| Compound | Space group | System | Functional | Remark | Result | measured |
|---|---|---|---|---|---|---|
| cobalt tribromide | C2/m, #12 | - | DFT-HSE06 | - | calculated band gap 2.5 eV | - |
| ordered Sn0.25Si0.75 | P-4m2, #115 | - | vdW-DF-C09 | - | volume 24 Å³ per atom | - |
| Ga2AlAsTe3 | Cm, #8 | - | DFT-r2SCAN | without LO-TO splitting | highest zone-center phonon frequency 364 cm⁻¹ | - |
| Al2BP3 | I-4m2 | +6.75% shear strain between [001] and [110] | PBEsol+D3(BJ) | - | calculated band gap 0.3 eV | - |
| Mg3STe2 | P-3m1, #164 | biaxial ε∥ = +2%, (10-10) plane | DFT-r2SCAN | without LO-TO splitting | highest zone-center phonon frequency 301 cm⁻¹ | - |
| La2Au3Cu | Pmm2, #25 | - | DFT-HSE06 | doubtful: it includes the strain energy of another functional's geometry | formation energy -0.7 eV per atom | - |
| LiCd2AlO4 | I-42m, #121 | - | DFT-r2SCAN | - | static dielectric constant 9 | - |
| MgPb2I6 | C2/m, #12 | -3% axial strain in the [010] direction | optB88-vdW | - | volume 41 Å³ per atom | - |
| YNi2Ga2C | P4/mmm, #123 | - | MACE-MPA-0 (machine-learned potential) | - | formation energy -0.3 eV per atom | - |
| SrMgAgAl2 | Imm2 | - | DFT-r2SCAN | - | density of states within about 0.2 eV of the Fermi level 0.469 states/eV per atom; Drude plasma energy (mean over directions) 5.163 eV; resistivity times mean free path, ρλ (mean over directions) 14.36 10⁻¹⁶ Ω m² | - |
| ZnSc2SSe3 | P1, #1 | - | DFT-HSE06 | - | density 3.636 g/cm³; mean distance to the nearest neighbour 2.444 Å; lattice constant a 5.682 Å; lattice constant b 5.783 Å; lattice constant c 7.136 Å; mean distance from Sc to its 4 nearest neighbours 2.541 Å | - |
| LiScSn2O6 | R3, #146 | ε = +2.4% along [0001], all other strain components zero | rigid-ion Morse (force field) | without LO-TO splitting | highest zone-center phonon frequency 766 cm⁻¹ | - |
| Ti8Si5C | I-4 | - | DFT-r2SCAN | - | lowest optical phonon at the zone centre (negative if imaginary) 112.1 cm⁻¹ | - |
| BeZnGe2As4 | I-4, #82 | -0.5% axial strain in the [110] direction | DFT-HSE06 | - | volume 21 Å³ per atom | - |
| Y3Ru2In | P4/mmm, #123 | biaxial ε∥ = -2%, (110) plane | DFT-PBEsol | - | volume 21 Å³ per atom | - |
| PbTi2SnO6 | Amm2, #38 | - | DFT (LDA) | doubtful: it relaxed to a cell whose proportions differ from the given one's by over 8%; without LO-TO splitting | highest zone-center phonon frequency 835 cm⁻¹ | - |
| MgAl2TiO6 | R-3, #148 | - | HSE06+BSE | - | binding energy of the lowest direct exciton 1.486 eV; energy of the lowest bright exciton 3.912 eV; refractive index at 589 nm with excitons 2.036 | - |
| CeFe2Si2 | I4/mmm, #139 | - | DFT-PBEsol | - | density 6.919 g/cm³; mean distance to the nearest neighbour 2.419 Å; lattice constant a 3.965 Å; lattice constant c 9.404 Å; mean distance from the Ce site to its 18 nearest neighbours 3.117 Å | a = 3.991, c = 9.881 Å (CeAl2Ga2 type, X-ray diffraction) |
| Sn2Cd3SSe4 | R3m, #160 | fixed Sn2Ge3SSe4 cell | DFT (LDA) | - | calculated band gap 0.0 eV | - |
| V4ZnSnC2 | P-6m2 | - | r²SCAN+SOC | - | formation energy -0.4 eV per atom | - |
| potassium metatantalate | Pm-3m, #221 | -2% axial strain in the [111] direction | DFT-PBEsol | - | energy relative to the unstrained cell 4.134 meV/atom; uniaxial stress, positive in tension -5.217 GPa | - |
| TiPtAg | I4mm | on the lattice of TiNiAg | PET-OMat-S (machine-learned potential) | - | lowest optical phonon at the zone centre (negative if imaginary) 156.1 cm⁻¹ | - |
| CdSnGeZnO4 | Pm | +1.5% shear strain between [010] and [001] | DFT-HSE06 | - | calculated smallest direct gap 2.113 eV; energy relative to the unstrained cell 0.179 meV/atom; shear stress 0.261 GPa | - |
| elemental nitrogen | P6_3/mmc, #194 | - | PET-OMAD-S+D3(BJ) (machine-learned potential) | doubtful: it relaxed to a cell whose proportions differ from the given one's by over 8% | volume 25 Å³ per atom | - |